Compound & Space group & Method & Remark & Result \\
\hline
monoclinic Mn3 Sc1 Si1 & Pm & DFT-r2SCAN & - & maximum local magnetic moment 3.71 Bohr magnetons; saturation magnetic polarisation J_s 0.06 T; absolute DOS spin polarization at E_F 6 %; ferromagnetic stabilization energy relative to the lowest competing magnetic order -210 meV per magnetic atom \\
monoclinic Cs5 Fe3 Ni2 O10 & Cc & r2SCAN+U & the magnetic order is undecided & maximum local magnetic moment 3.63 Bohr magnetons; saturation magnetic polarisation J_s 0.00 T; ferromagnetic stabilization energy relative to the lowest competing magnetic order -60 meV per magnetic atom \\